Simulation summary

According to transition-state theory on rev-vdW-DF2//r2SCAN+rVV10, MoCl5 adsorbed on a full inhibitor layer of butanethiol (bound by BuSH + OH* → C4H9S* + H2O; 5.7 per nm²) on native cobalt oxide, modelled as wurtzite CoO(0001) with 5.7 bridging OH/nm² (supercell area 1.40 nm², p_gas = 10 Pa) (remark: not checked against measurements; this method nearly closes the oxide's gap; with estimated vibrations) has a log10 of the equilibrium fractional coverage by the intact molecule, ignoring reactions (400 °C) of -8.2.